Simulation summary

| Crystal | Symmetry | System | Method | Result |
|---|---|---|---|---|
| alpha-FeF<sub>3</sub> | - | - | PBE+U | calculated VBM–CBM gap 3.4 eV |
| monoclinic Bi<sub>3</sub>SbI<sub>2</sub>Br<sub>2</sub> | No. 8 | gap: HSE06, wavelength: 589, thickness: 500 | r2SCAN+rVV10 with independent particles and HSE06's gap | electronic contribution to the relative permittivity at the independent-particle level 9.54 |